Simulation summary

beta-Pt2Si by r²SCAN => shear modulus 32 GPa, modulus of elasticity in tension 92 GPa
BiAlCdTe (space group R3m) by r²SCANh => calculated minimum direct band gap 0.80 eV, volumetric mass density 5.94 g/cm^3, energy above the convex hull of competing phases 4 meV atom⁻¹
TaTiLaO6 (space group Pna21) by r²SCAN => shear modulus 87 GPa, modulus of elasticity in tension 225 GPa
Zn2MgAs2 (space group P-3m1), temperature: 300 by r²SCAN+rVV10 => c-axis lattice thermal conductivity at 300 K from the Boltzmann transport equation with r2SCAN 2.11 W m-1 K-1
Fe13Pt3 (space group Amm2) by r²SCAN => cell volume per atom 12.7 Å³ per atom
ordered Cd0.75Zn0.25S (space group P-43m) by HSEsol => calculated energy band gap 2.26 eV
FeV3 (space group Pm-3n) by r²SCAN => shear modulus 89 GPa, modulus of elasticity in tension 230 GPa
BiErO3 (space group R3c), (01-12) slab by r²SCAN => surface energy γ 0.78 J/m^2
Lu3Se2S2 (space group C2/m), (201) slab by r²SCAN+rVV10 => surface energy γ 0.72 J/m^2
Zn2RhBa3 (space group Pnma) by r²SCAN => net spin moment 0.00 μB per atom
VSbO4 (space group I41md) by r²SCAN => E_f -2.08 eV atom⁻¹
zinc-blende CoO by Boltzmann equation in r²SCAN => wave-like tunneling fraction of the lattice thermal conductivity at 300 K from the Boltzmann transport equation with r2SCAN 1.71 %, average frequency-normalised phonon linewidth at 300 K (Boltzmann transport, r2SCAN) 0.65 %
GeO (space group P212121), (101) slab by r²SCAN => surface energy γ 0.39 J/m^2
Zn2CdMgS4 (space group I-42m) by r²SCAN+rVV10 => κ_L along a at 300 K (BTE, r2SCAN) 11.28 W m-1 K-1, BTE-calculated b-direction phonon thermal conductivity κ_ph at 300 K in r2SCAN 11.28 W m-1 K-1, c-axis lattice thermal conductivity at 300 K from the Boltzmann transport equation with r2SCAN 9.64 W m-1 K-1, κ-weighted median phonon MFP (r2SCAN, BTE, 300 K) 193.3 nm, isotropic average of the lattice thermal conductivity tensor at 300 K without isotopic disorder (phonon Boltzmann equation, r2SCAN meta-GGA) 11.19 W m-1 K-1, τ_4ph⁻¹/τ_tot⁻¹ for heat-carrying modes (r2SCAN-BTE, T = 300 K) 14.9 %
AgCa (space group Cmcm), (010) slab by r²SCAN+rVV10 => surface energy γ 0.66 J/m^2
In3CdZr5 (space group P63/mcm) by r²SCAN => net spin moment 0.00 μB per atom
Sn2ZnHgSb4 (space group I-4) by r²SCAN+rVV10, with independent particles => optical constant k of the film at 193 nm 2.05, film n at 193 nm 0.85, absorber thickness for OD = 3 at λ = 193 nm 56 nm
LaMg3Ir (space group P21/m) by Eliashberg theory (on r²SCAN's linear response, with PBEsol's spin-orbit correction) => γ (r2SCAN, with SOC correction if any) 8.02 mJ/(mol K²), T_c (anisotropic Eliashberg, r2SCAN, any SOC correction included) 0.4 K, EPC constant λ 0.43, isotropic Eliashberg T_c 0.3 K, clean-limit λ_L (r2SCAN, SOC-corrected where applicable) 87 nm, coherence length ξ of the defect-free superconductor from r2SCAN, with any correction for spin-orbit interaction 1181 nm
CuAu-I ordered InGaAs2 (space group P-4m2) by HSE06 => calculated minimum direct band gap 0.62 eV, volumetric mass density 5.42 g/cm^3, energy above the convex hull of competing phases 22 meV atom⁻¹; vs lab value: Ga0.5In0.5As (alloy, F-43m): band gap 0.72 eV (polycrystal, 300 K, direct, n = 5e16 to 2.5e18 cm-3, photoconductivity)
Nb4Ni4Si7 (space group I4/mmm), (301) surface, no spin by r²SCAN => surface energy γ 2.08 J/m^2
SnZn2GeP4 (space group I-4) by HSE06 => calculated energy band gap 1.88 eV
Cu2Sr4O7 (space group P21/c) by r²SCAN => optical dielectric constant calculated with r2SCAN 6.64
MoTa12O33 (space group C2) by r²SCAN => average sound velocity v_m 3.60 km/s, maximum sound velocity over all directions 7.32 km/s, lowest elastic wave velocity along any direction 2.64 km/s, polycrystalline specific acoustic impedance ρv_L 46.4 MRayl, Cahill minimum thermal conductivity κ_min at 300 K 1.06 W m-1 K-1
Mg3HgTe4 (space group I-42m) by r²SCAN+rVV10 => E_f -0.80 eV atom⁻¹